First-principles data

Formula	System	Functional	Remark	Result
the reaction Al(CH3)2ClF* → Al(CH3)ClF* + CH3* on Al-terminated γ-TiAl(110)	-	harmonic transition-state theory on optB88-vdW//rev-vdW-DF2	the same calculation in rev-vdW-DF2 missed its lab check on barriers	log10 k<sub>fwd</sub> (s⁻¹) at 200 °C 2.4; log10 k<sub>fwd</sub> (s⁻¹) at 300 °C 4.0; log10 k<sub>fwd</sub> (s⁻¹) at 400 °C 5.1; common logarithm of the rate constant of the back reaction in s⁻¹ per site, at 300 °C and unit coverages 4.5
NbBr<sub>5</sub>(g) + 13/4 SiH<sub>2</sub>Cl<sub>2</sub>(g) → NbSi<sub>2</sub>(s) + 5/4 SiBr<sub>4</sub>(g) + 13/2 HCl(g)	-	rev-vdW-DF2	this method missed its lab check, putting depositions too far uphill	E<sub>elec</sub>(products) − E<sub>elec</sub>(reactants) 3.05 eV; ΔG<sub>rxn</sub> (200 °C, each gas at 1 bar) 1.06 eV; ΔG<sub>rxn</sub> (300 °C, each gas at 1 bar) 0.68 eV; ΔG<sub>rxn</sub> (400 °C, each gas at 1 bar) 0.29 eV
GaN (gallium nitride)	point defect As<sub>Ga</sub>, charge state +2, free-carrier scattering neglected, defect concentration 1 × 10²⁰ cm⁻³, directionally averaged	PBEsol (partly with r2SCAN force constants) + T-matrix and Boltzmann transport	the same calculation in r2SCAN missed its lab check on dopants that give free carriers; the defect's scattering is probably a little low	phonon thermal conductivity at room temperature with defect-induced force-constant changes but no mass difference 166 W m⁻¹ K⁻¹
hydroxylated α-Al<sub>2</sub>O<sub>3</sub>(0001) surface with 15.3 bridging OH groups per nm²	O atom (in C2H6AlO3; bonded to C and O; accepting an H bond from O) of the adsorbed product of the step O-AlMe2* + O3 → O-AlMe(OOOMe)* (earlier: AlMe3 monomer binds at O-H and loses Me as CH4), θ = 0.73 nm⁻²	r2SCAN+rVV10	the product may have lower forms	d(O–C) 1.42 Å; oxygen–oxygen bond length 1.46 Å; H···acceptor distance of the hydrogen bond accepted from O 1.95 Å; z − z(top heavy atom of the adsorbate-free surface) 2.7 Å
O-deficient site (V_O) with added N close to the a-Al<sub>2</sub>O<sub>3</sub>/a-InGa<sub>3</sub>Zn<sub>2</sub>O<sub>8</sub> interface	z = 0.4 Å into amorphous Al<sub>2</sub>O<sub>3</sub>, with z = 0 at interface 2	HSE06	one site in one model; includes a wider rearrangement of the stack; a lower structure may be missing; not checked against measurements	energy released on binding a free N atom, with the defect in charge state +2 both before and after 3.42 eV; binding energy of N relative to a free N atom (positive if bound), Fermi level at the CBM of amorphous InGa<sub>3</sub>Zn<sub>2</sub>O<sub>8</sub> 4.61 eV
In-Ga-Zn oxide (amorphous, 5:1:6 metal atomic ratio)	In atom (with a share of the trapped electrons; neighbours O at 2.10, 2.21, 2.26 and 2.60 Å; nearest metal In at 2.86 Å; 4.55 Å from the defect) at interstitial H (charge -1; as a hydroxyl; nearest metals Zn at 2.4 Å, Zn at 2.5 Å, In at 2.6 Å, In at 2.6 Å and In at 3.1 Å)	r2SCAN	such values missed their lab check, which had only other elements; a learned potential made the glass; it may ionize in a larger cell; metals trap two of the electrons, and in HSE06 such forms are almost never as stable as charge +1; includes a lasting rearrangement of the glass	¹¹⁵In NMR quadrupolar coupling parameter C_Q -324 MHz; EFG asymmetry parameter η 0.15
gaseous BHEt⁻	singlet, anion of: ethylhydridoboron	ωB97X-D3(BJ)	a ground state's spin is unsure	zero-point vibrational energy 1.962 eV
the reaction SiBr* → Br* + Si* on Si-terminated C49-TiSi2(021) (axes a < c < b)	-	harmonic transition-state theory on r2SCAN+rVV10//rev-vdW-DF2	the same calculation in rev-vdW-DF2 missed its lab check on barriers	log10 k<sub>fwd</sub> (s⁻¹) at 200 °C 5.6; log10 k<sub>fwd</sub> (s⁻¹) at 300 °C 6.8; log10 k<sub>fwd</sub> (s⁻¹) at 400 °C 7.6; common logarithm of the rate constant of the back reaction in s⁻¹ per site, at 300 °C and unit coverages 4.3